Simulation summary

hydrogen interstitial (H_i) in amorphous In-Ga oxide with In:Ga = 1:1 (180-atom cell, configuration 4, Fermi energy at the conduction band edge, ½H2 reference) was studied in HSE06 hybrid DFT (remark: a learned potential made the glass; not checked against measurements; includes a lasting rearrangement of the glass), where its energy of formation at the most favourable site as a hydroxyl group with two neighbouring trapped electrons (charge -1) equals -0.61 eV.
Within DD-PBE0, O-vacancy defect in amorphous InGaZnO4 (168-atom cell, configuration 5, Fermi energy at the conduction band edge, ½O2 reference) (remark: a learned potential made the glass; not checked against measurements) is found to have a formation energy at the most stable site in charge state 0 of 2.81 eV.
Within r2SCAN meta-GGA, an O vacancy in amorphous In-Ga-Zn oxide (In:Ga:Zn = 4:1:1) (174-atom sample no. 2, Fermi level at the conduction band minimum, against ½O2) (remark: a learned potential made the glass; not checked against measurements) is found to have a formation energy at the most stable site in charge state 0 of 2.58 eV.
Within HSE06 hybrid DFT, O-vacancy defect in amorphous Ga2O3 (180-atom cell, configuration 7, Fermi energy at the conduction band edge, ½O2 reference) (remark: a learned potential made the glass; not checked against measurements; corrected for the glass's own relaxation) is found to have a formation energy at the most stable site in charge state 0 of 2.65 eV.